Calculated properties

With DFT (PBEsol), we obtain for a sheet of GeSe2 (+3.2% biaxial strain in its plane) a mean distance to the nearest neighbour of 2.587 Å, a height between the outermost atoms of 2.961 Å, a shortest distance from Se to its first shell of neighbours of 2.587 Å and a longest distance from Se to its first shell of neighbours of 2.587 Å.
Calculations on BiSbSe3 [R3m, rhombohedral] with PBEsol+D3 yield an elastic constant C44 of 43.50 GPa.
With DFT (PBE), we obtain for a sheet of MoCl3 (remark: not the ground state) a net moment of 0.25 μB per atom.
With DFT (r2SCAN), we obtain for Ti3Ta3Ru4Cu2 [P-3m1] (+1.2% biaxial strain in the (0001) plane) an energy relative to the unstrained cell of 4.758 meV/atom and a mean in-plane stress, positive in tension of 4.103 GPa.
Calculations on LaNdB4C4 [P4/m, tetragonal] with MACE-MPA-0 (machine-learned potential) yield an energy of formation of -0.48 eV per atom.
Calculations on Pb2SiGe3 [Cm, monoclinic] (uniaxial strain ε = +2.4% along [001]) with DFT-LDA yield a density of states within about 0.2 eV of the Fermi level of 0.071 states/eV per atom, an energy relative to the unstrained cell of 3.224 meV/atom and a uniaxial stress, positive in tension of 1.638 GPa.
With HSE06@PBE, we obtain for SnGeSi2O8 [Imm2, orthorhombic] (+1.5% [010] uniaxial strain, lateral dimensions fixed) a calculated smallest direct gap of 4.533 eV.
With MACE-MPA-0 (machine-learned potential), we obtain for Tl2La2Sb2O [Imm2, orthorhombic] a volume of 29.0 Å³ per atom.